Simulation summary

Within DD-PBE0 on HSE06 geometries, a zirconium atom occupying an aluminum lattice site (Zr_Al) in aluminium nitride (charge -1, spin 1, about C3v symmetry, nucleus: Al with 4 N at 1.85 to 1.92 Å, 3.35 Å from the atom with the most spin, mean of 3 alike) is found to have a quadrupole coupling constant C_Q(²⁷Al) of -4.80 MHz and a site spin magnetisation (Voronoi-cell integration) of 0.013 electrons.
Within DFT-HSE06, a pair made of a hafnium atom occupying an aluminum lattice site and the oxygen self-interstitial (Hf_Al–O_i) in α-aluminum(III) oxide (R-3c) (charge +2, spin 1/2, about C1 symmetry, nucleus: Al with 6 O at 1.75 to 1.93 Å, 1.78 Å from the atom with the most spin) is found to have a quadrupole coupling constant C_Q(²⁷Al) of -10.6 MHz, an asymmetry parameter of the electric-field-gradient (EFG) tensor of 0.21, a site spin magnetisation (Voronoi-cell integration) of -0.008 electrons, an integrated s spin density inside the atomic PAW sphere of -0.003 electrons, a p-orbital spin population in the atom's PAW sphere of -0.005 electrons and an integrated d spin density inside the atomic PAW sphere of -0.002 electrons.